First-principles data

According to r²SCAN+rVV10, an O dangling bond (backed by one Al) with added H near the interface of amorphous Al2O3 on monolayer MoS2 (0.3 Å into the amorphous Al2O3 from interface 2) (remark: one site in one model; a nearby site is lower; a lower state of another sort isn't counted; includes a wider rearrangement of the stack; a lower structure may be missing; not checked against measurements) has a binding energy (positive if bound) relative to interstitial H 6.5 Å into the amorphous Al2O3 (Fermi level at the CBM of monolayer MoS2) of 1.98 eV.